Simulation summary

compound, symmetry, case, method, result
ordered In1.5Al0.5S3, I4_1/amd, substitutional Mg impurity at the In site, "the study of a defect (r2SCAN, against HSE06's band edges, with one trapped carrier's self-interaction removed)", "defect formation energy E_f (E_F at midgap, most favorable chemical potentials) 0.53 eV"
BiCuNi, Fm-3m, -, r2SCAN+rVV10, bulk modulus 108 GPa